ClF3/α-quartz SiO2(0001), geminal silanol density 9.7 nm⁻², associative (non-dissociative) adsorption at 0.70 nm⁻² by r2SCAN+rVV10 → shortest Cl(adsorbate)-O(surface) bond length 2.35 Å, minimum H-bond length, surface O-H···F (H···acceptor distance) 1.68 Å, largest-magnitude change in Cl-F bond length on adsorption (signed) 0.102 Å